r2SCAN+rVV10//rev-vdW-DF2 run on the reaction cyclo[CCHCH2CH2CHCH]* → cyclo[CCHCH2CHCHCH]* + H* on Co(0001) (remark: not checked against measurements) finished: reaction energy (each species adsorbed separately) = -0.34 eV